Simulation summary

formula; space group; system; theory; result
Ca2Pt2Al; No. 15; element: H; DFT-r2SCAN; mean binding energy of the H that fills it 0.13 eV
TlTaN2; R-3m; -; DFT-HSE06; theoretical least direct gap 0.57 eV
NaCeSi2N4; No. 82; -; DFT-PBE; bulk modulus 138 GPa
Ti3Co5B2; No. 127; -; DFT-r2SCAN; energy of formation -0.48 eV/atom
cesium tetrathioantimonate; No. 36; -; r2SCAN+rVV10; energy of formation -1.10 eV/atom
KCrN2F4; No. 119; -; r2SCAN+U; "largest atomic moment 2.25 μB; magnetisation 0.00 T; lead of parallel spins over the best other order -3 meV per magnetic atom"
MnSbO4; No. 14; -; r2SCAN+U; "density 6.06 g/cm³; energy above competing phases 19 meV/atom"
NaSrN; No. 131; -; DFT-r2SCAN; volume 21.4 Å³/atom